A Ge dopant on a Si site (site 5 of 5) in Mo₂Pt₄NiSi₅ [Pm, monoclinic] (1 in 10) was studied in AM05 (remark: doubtful: it includes the strain energy of another functional's geometry), where its ΔE_sub equals 0.60 eV. Within DFT (LDA), a sheet of Cu2WS2Se2 [P2] (2 layers) is found to have a computed bandgap of 1.38 eV.